Simulation summary

- C on Si's site near the interface of nitrided SiO2 on the polar faces of 4H-SiC, 0.7 Å into the 4H-SiC from interface 1, the Si face, (0001), of 4H-SiC against nitrided SiO2, at a site bonded to 3 C + 1 N: HSE06 hybrid DFT (remark: one site in one model; this method missed its lab check) Fermi level above the amorphous SiO2 VBM at which charge states 0 and -2 have equal formation energy 5.67 eV, thermodynamic transition level (0/-2), energy below the conduction band minimum of amorphous SiO2 1.80 eV
- Ni2Al3 [P-3m1], He migration by the interstitial mechanism, in the fastest direction, within the (001) plane: RPBE + harmonic transition-state theory on rescaled r2SCAN geometries and vibrations (remark: not checked against measurements) base-10 logarithm of the diffusivity D (m²/s) at 100 °C -35.2, base-10 logarithm of the diffusivity D (m²/s) at 400 °C -21.8, base-10 logarithm of the diffusivity D (m²/s) at 800 °C -15.5, effective activation energy of diffusivity, −kB d(ln D)/d(1/T), at 400 °C 2.24 eV, log₁₀[D₀/(m² s⁻¹)] at 400 °C -5.0
- gaseous Mo(N(CH3)2)3(CH3): PBE0-D3(BJ)//ωB97X-D3(BJ) (remark: a ground state's spin is unsure) ΔEST (triplet minus singlet) -3.3 kJ mol⁻¹
- chlorine interstitial (Cl_i) in amorphous Ga-Zn oxide with Ga:Zn = 1:5, at a site where it rests at charge -1 as a chloride ion, with Cl bonded to Zn at 2.33 Å, Zn at 2.54 Å, Zn at 2.66 Å, Zn at 2.82 Å, Fermi level at the conduction band minimum, against ½Cl2: r2SCAN meta-GGA (remark: a learned potential made the glass; not checked against measurements; one site in one model; includes a lasting rearrangement of the glass) defect formation energy, q = -1 -1.38 eV
- amorphous ZrSiO4, reaction Si-O + NH3 → Si-NH2 + H-O of one molecule with one Si-O bond, at one 1.68 Å bond picked as typical, with the attacked Si bonded to 4 O, and the leaving O to 2 Si and 1 Zr at angles of 87° and 123° to the bond: rev-vdW-DF2 on r2SCAN+rVV10 geometries (remark: barely checked against measurements; a learned potential made the glass; other bonds change too; probably about 0.2 eV too low, to judge by coupled cluster on molecules; the search is unsure in glasses with a metal; the highest of 3 saddles; includes the molecule's move from another atom, where it may react more easily; a higher saddle may lie on the way) activation energy relative to the molecule's lowest-energy state next to the bond 2.29 eV
- S-doped 2H-MoTe2 (P63/mmc) with 2.08% of Te sites substituted (5.4×10²⁰ cm⁻³), bulk layered, fixed cell of the undoped crystal (r2SCAN+rVV10), periodic neutral dopants, 3m site: r2SCAN+rVV10 (remark: not checked against measurements) average distance from S to its nearest neighbors 2.417 Å, magnitude of the S off-centring from the lattice site 0.39 Å, mean bond distance between the atom to be replaced and its first neighbours in the perfect host crystal 2.722 Å
- hydroxylated m-HfO2(-111) (2.3 terminal OH nm⁻², 2.3 bridging OH nm⁻²), reaction O-H* + BBr3 → O-BBr2* + HBr (first ligand exchange), in-plane supercell area of 1.31 nm²: r2SCAN+rVV10 difference in surface-normal dipole per cell, reacted surface without any gaseous product minus the step's starting surface (positive towards the vacuum) -0.03 e Å
- amorphous indium gallium zinc oxide with an atomic ratio of In:Ga:Zn = 2:1:1, O atom (neighbours Zn at 1.93 Å (which has 3 O), In at 2.07 Å (4 O), In at 2.14 Å (6 O); 2.59 Å from the defect) at an O vacancy with one H 2.0 Å away (charge 0; as H on metal; the missing O was bonded to 1 In, 1 Ga and 1 Zn; the metals nearest to the vacant site are Ga at 1.7 Å, In at 2.3 Å, Zn at 2.6 Å, Zn at 2.9 Å and Ga at 3.4 Å): HSE06 on r2SCAN geometries (remark: not checked against measurements; a learned potential made the glass; this form is never the stable one in HSE06) ¹⁷O Fermi contact term -18.6 MHz, smallest-magnitude ¹⁷O A-tensor principal component -6.6 MHz, ¹⁷O hyperfine coupling Ayy (intermediate-magnitude principal value) -7.5 MHz, largest-magnitude principal value of the ¹⁷O hyperfine tensor -41.8 MHz
- Mo [#229], decohesion at a (100) layer of rhenium atoms substituting for molybdenum, Re at the cleaved surface after relaxation, Re areal density 2.52 nm⁻², i.e. 1 per 4 in-plane primitive cells, uncharged cell, interlayer spacing 1.58 Å at the cut: r2SCAN meta-GGA (remark: r2SCAN probably overstates the clean faces' magnetism) work function φ (of the face with Re) 4.15 eV
- AlN, Si_Al-N_i, charge +1, spin 1/2, about Cs symmetry, nucleus: Al with 4 N at 1.86 to 1.88 Å, 2.9 Å from the atom with the most spin: HSE06 hybrid DFT aluminum-27 nuclear quadrupole coupling eQV_zz/h 7.04 MHz, quadrupolar asymmetry parameter ηQ 0.29, spin-up minus spin-down electron count in the atom's Voronoi cell 0.000 electrons, Ns↑ − Ns↓ in the atom's PAW sphere -0.001 electrons, site-projected net spin of p character (PAW sphere) -0.003 electrons, atomic d spin population ρd (PAW sphere) 0.002 electrons
- aqueous Sn-O scission with HF as the etching species (Sn(OH)2F-OSn(OH)3 cluster for SnO2), 3 additional explicit waters, etchant concentration 1 mol/L, via initial coordination of the entering group to the metal: ωB97M-V/C-PCM//B3LYP-D4 (remark: this method missed its lab check; the change with temperature is unreliable; the metal has fewer neighbors than in many solids, so may react far more easily than its film; the metal may hold too few waters; ωB97M-V's barriers on metals are below measured ones; forms with a further bridge, which can be much lower, were left out) log10 of the reaction rate per bond in 1/s from the Eyring equation at 80 °C with 1 M etchant 4.4
- GaSb [F-43m], recoiling Ga atom, bonded to 4 Sb, 144-atom cell at 0 K, kicked along [1 1 0.17], 28° from pointing at a bonded neighbour, on a line that passes 0.5 Å from the Ga atom 4.3 Å ahead, one trajectory after a recoil of 11.9 eV: r2SCAN molecular dynamics kinetic energy of the primary knock-on atom at 6.95 fs 11.16 eV, kinetic energy of the primary knock-on atom at 8.97 fs 10.62 eV, kinetic energy of the primary knock-on atom at 13.2 fs 8.97 eV, kinetic energy of the primary knock-on atom at 17.86 fs 6.72 eV, kinetic energy of the primary knock-on atom at 26.37 fs 4.62 eV, kinetic energy of the primary knock-on atom at 38.72 fs 5.05 eV
- MoN [Pnma], Bi on N's site: PBEsol on r2SCAN geometries (remark: not checked against measurements; the perfect host can distort, which makes this less sure) solution energy of Bi relative to bulk Bi and N2 10.88 eV
- single interstitial Y atom in a-In2O3, charge state +3, EF at midgap, averaged over the lowest-energy site of each cell: r2SCAN+rVV10 on r2SCAN geometries (remark: not checked against measurements; a learned potential made the glass) E_sol vs. bulk Y -8.89 eV, solution energy relative to an isolated Y atom -13.23 eV
- (2×1) Si0.5Ge0.5(100) with one hydrogen atom chemisorbed on each atom of the surface dimers, etch step (*Ge)(*Si)GeF2 + HF(g) + H2O(g) → (*Si)GeF3 + *GeH + H2O(g) (HF breaking the Ge-Ge back bond, with H2O as the proton's relay; once the site has reacted with 1 HF), at the Ge initially bonded to F at 1.75 and 1.77 Å, Si at 2.39 Å and Ge at 2.42 Å, breaking its 2.42 Å bond, 1.22 nm² cell: r2SCAN+rVV10 (remark: one random arrangement of the alloy) dipole change Δμ per cell along the outward surface normal (TS minus starting surface) 0.37 e Å, charge q on the reacting F at the TS geometry by Hirshfeld partitioning -0.22 e, charge q on the reacting O at the TS geometry by Hirshfeld partitioning -0.11 e, post-reaction outward dipole of the simulation cell minus that of the pre-reaction surface (any gas-phase product excluded) -0.12 e Å
- Ru(0001) (clean surface), surface Ru atom (bonded to 9 Ru, and to Zn of the adsorbate; 0.1 Å above the adsorbate-free surface's top heavy atom; one of 2 alike) beside intact adsorbed ZnMe2, coverage 0.99 × 10¹⁴ cm⁻²: r2SCAN+rVV10 (remark: at best metastable, as a reacted form is lower) smallest bonded Ru–Ru distance 2.60 Å, longest Ru–Ru bond 2.84 Å, Ru(surface)-Zn(adsorbate) bond distance 2.51 Å
- monoclinic ZrO2 [#14], point defect N_i, M_tot = 0 μ_B at q = +3, M_tot = 1 μ_B at q = +2: r2SCAN meta-GGA (remark: such energies were too low in their lab check) vertical PL energy, conduction band electron captured by the defect at q = +3 2.50 eV
- amorphous indium gallium oxide with an atomic In:Ga ratio of 1:1, O atom (neighbours Ga at 1.84 Å (which has 4 O), Ga at 1.88 Å (3 O), In at 2.17 Å (6 O); 2.49 Å from the defect) at an O vacancy (charge 0; the missing O was bonded to 1 In and 2 Ga; nearest metals Ga at 1.5 Å, In at 1.6 Å, Ga at 2.6 Å, Ga at 3.3 Å and In at 3.4 Å): LAK ΔSCF on r2SCAN geometries (remark: not checked against measurements; a learned potential made the glass) core-electron binding energy shift ΔCEBE of O 1s from the O mean in the defect-free film 0.02 eV
- unsupported 6-cation-layer (001) slab cleaved from ferroelectric o-Hf0.5Zr0.5O2 (Pca21), polarization along c, alternating Hf and Zr planes, 1×2 surface cell, 2 × (OH⁻ on +P, H⁺ on −P), 2 In on Hf sites and 1 O vacancy per 53 Å² cell, dopants mid-film: r2SCAN+rVV10 (remark: not checked against measurements) mean effective co-ordination number of indium 5.7, average In–ligand distance in the first coordination shell 2.174 Å, average Bader charge on the indium atoms 1.96 e, d_min(In–In) 3.38 Å, closest In-to-O-vacancy distance 1.97 Å, mean change of the bond vectors well away from the dopants 0.14 Å
- the intermediate in the aqueous cleavage of the Si-O bond of Si(OH)3-OSi(OH)2F (a cluster model of SiO2) by water (helped by H3PO4), 3 further explicit waters, etchant at 1 mol/L, associative path; at this point: adduct: B3LYP-D4/C-PCM distance between the central Si and the leaving O 1.657 Å
- HfN [#225], In diffusion via vacancies, substituting for N, as a complex with a vacant N site: RPBE on r2SCAN geometries (remark: not checked against measurements; activation energies built on it missed their lab check) 3D migration barrier 2.83 eV, E_saddle,max (solute hops) − E_min (solute–vacancy pair) 2.49 eV
- bare SrO-terminated tetragonal SrTiO3(001), etch step CH3F(g) → CH3 (on 1 O) + F (on 2 Sr), with the surface's Ti-O parted (CH3F breaking its C-F bond), surface area of 1.21 nm² per cell: transition-state theory on r2SCAN+rVV10 (remark: not checked against measurements) log10 of the reaction rate per free site (s⁻¹) from the gas at 1 Torr and 25 °C -21.9, log10 of the reaction rate per free site (s⁻¹) from the gas at 1 Torr and 250 °C -11.5, log10 of the reaction rate per free site (s⁻¹) from the gas at 1 Torr and 600 °C -5.7, log10 of the rate constant (s⁻¹) from the adsorbed state at 25 °C -18.5, log10 of the rate constant (s⁻¹) from the adsorbed state at 250 °C -5.4, log10 of the rate constant (s⁻¹) from the adsorbed state at 600 °C 1.7
- bare InP(001)(2×4) mixed-dimer surface, neutral O atom on P's site, A = 2.77 nm² per surface cell: RPBE//r2SCAN+rVV10 (remark: r2SCAN+rVV10 missed its lab check; includes a rearrangement of the surface) surface segregation energy from layer 7 to the outermost layer, negative if favored -0.43 eV
- gaseous AlF, name: aluminium monofluoride: binary-encounter-Bethe (BEB) theory on G0W0 levels//ωB97X-D3(BJ) (remark: not checked against measurements) Maxwell-averaged electron ionisation rate coefficient ⟨σv⟩ at Te = 2 eV 2.1e-16 m³/s, Maxwell-averaged electron ionisation rate coefficient ⟨σv⟩ at Te = 3 eV 1.5e-15 m³/s, Maxwell-averaged electron ionisation rate coefficient ⟨σv⟩ at Te = 5 eV 8e-15 m³/s, Maxwell-averaged electron ionisation rate coefficient ⟨σv⟩ at Te = 10 eV 3.5e-14 m³/s